DFT results

CCSD(T)//ωB97X-D3(BJ) run on the gas-phase ion-pair formation e⁻ + MoCl2(CO) → MoCl2⁻ + CO⁺ + e⁻ (remark: not checked against measurements; a ground state's spin is unsure) finished: reaction threshold energy from thermochemistry at 0 K = 12.52 eV